Within r²SCAN, Ti diffusion along the Σ9 (221)[1-10] symmetric tilt grain boundary in fcc Al (remark: this method missed its lab check) is found to have a segregation energy from its most stable site in bulk Al (negative if bound) of 0.00 eV.